First-principles data

At the r²SCAN+rVV10 level, hexagonal boron nitride (uniaxial strain ε = +1.5% along [1-100]) shows a total energy per atom referenced to zero strain of 5.214 meV atom⁻¹ and a stress along the uniaxial loading direction (positive for tension) of 12.89 GPa. At the MACE-MPA-0 (machine-learned potential) level, CdGa4Sb4S (R3m) shows a shear modulus (VRH average) of 22.77 GPa, an isotropic Young's modulus in the Voigt–Reuss–Hill (VRH) scheme of 58.94 GPa, an elastic modulus C11 of 84.47 GPa, an elastic modulus C12 of 33.02 GPa, an elastic modulus C13 of 25.33 GPa and an elastic modulus C33 of 94.12 GPa.